{"formula": "layered lithium niobite", "case": "Co_Nb center, doped with 12.5% cobalt", "xc": "r2SCAN+rVV10", "net spin moment of the cell [μB]": 4, "largest spin moment on one atom [μB]": 2.457}
{"formula": "Rh₂CaSrGe₂", "sg": "P4mm, #99", "xc": "PET-OMAD-S (machine-learned potential)", "elastic constant C44 [GPa]": 35.33, "Poisson's ratio (Hill average)": 0.224}